PBEsol on HSE06 geometries run on MgO, Co-on-Mg substitution, charge -1, spin 1, about Oh symmetry, nucleus: Co with 6 O at 2.21 Å, part of the defect and with the most spin finished: N↑ − N↓ in the atom's Voronoi cell = 1.849 electrons
DD-PBE0 on HSE06 geometries run on baddeleyite-type HfO2, N-Mg pair (N_O–Mg_Hf), charge 0, spin 1/2, on the O site with 3 Hf at a mean 2.08 Å, about C1 symmetry, nucleus: Hf with 7 O at 2.05 to 2.25 Å, 3.02 Å from the atom with the most spin finished: N↑ − N↓ in the atom's Voronoi cell = 0.007 electrons
DD-PBE0 on HSE06 geometries run on ordered Hf0.5Zr0.5O2 (Pc), N-C pair (N_O–C_O), polar orthorhombic phase, Hf and Zr in alternate (001) planes, charge 0, spin 1/2, on the O site with 2 Hf and 2 Zr at a mean 2.19 Å and the O site with 2 Hf and 2 Zr at a mean 2.19 Å, about C1 symmetry, nucleus: Hf with 6 O at 2.02 to 2.26 Å and 1 N at 2.56 Å, 3.6 Å from the atom with the most spin finished: N↑ − N↓ in the atom's Voronoi cell = 0.023 electrons
DD-PBE0 on HSE06 geometries run on 4H-SiC, F-Al pair (F_C–Al_Si), 4H polytype, charge +1, spin 1/2, on the hexagonal site of Si and the quasi-cubic site of C, about Cs symmetry, nucleus: Si with 3 C at 1.83 to 1.85 Å, with the most spin, mean of 2 alike (remark: this charge is never the stable one) finished: N↑ − N↓ in the atom's Voronoi cell = 0.233 electrons
r²SCAN on HSE06 geometries run on monoclinic ZrO2 (P21/c), Y-Ti pair (Y_Zr–Ti_Zr), charge 0, spin 1/2, about C1 symmetry, nucleus: Ti with 6 O at 1.85 to 2.14 Å, part of the defect, 2.85 Å from the atom with the most spin (remark: a lower, rearranged state exists) finished: N↑ − N↓ in the atom's Voronoi cell = -0.018 electrons
DD-PBE0 on HSE06 geometries run on diamond cubic Si (Fd-3m), interstitial Cl, charge 0, spin 1/2, about C2 symmetry, nucleus: Si with 4 Si at 2.34 to 2.36 Å, 5.43 Å from the atom with the most spin, mean of 2 alike (remark: the cell is far too small for this state; sensitive to the k-mesh) finished: N↑ − N↓ in the atom's Voronoi cell = 0.009 electrons
HSE run on cassiterite (SnO2), Ir-on-Sn substitution, charge +1, spin 1, about D2h symmetry, nucleus: Sn with 6 O at 2.06 to 2.12 Å, 3.73 Å from the atom with the most spin, mean of 4 alike finished: N↑ − N↓ in the atom's Voronoi cell = -0.001 electrons, s contribution to the site's PAW-sphere spin magnetisation = -0.001 electrons, atomic p spin population ρ_p (PAW sphere) = -0.001 electrons
DD-PBE0 on HSE06 geometries run on HfSiO4 (I41/amd), Y-F pair (Y_Hf–F_O), charge +1, spin 1/2, about Cs symmetry, nucleus: Si with 4 O at 1.60 to 1.69 Å, 1.69 Å from the atom with the most spin finished: N↑ − N↓ in the atom's Voronoi cell = -0.015 electrons
DD-PBE0 on HSE06 geometries run on AlN, S-on-N substitution, charge 0, spin 1/2, about Cs symmetry, nucleus: Al with 4 N at 1.86 to 1.90 Å, 4.99 Å from the atom with the most spin, mean of 2 alike finished: N↑ − N↓ in the atom's Voronoi cell = 0.011 electrons
r²SCAN on HSE06 geometries run on C-type Y2O3, N-N pair (N_O–N_O), charge -1, spin 1/2, about C2 symmetry, nucleus: Y with 5 O at 2.24 to 2.37 Å and 1 N at 2.28 Å, 2.28 Å from the atom with the most spin, mean of 2 alike (remark: this charge is never the stable one) finished: N↑ − N↓ in the atom's Voronoi cell = -0.003 electrons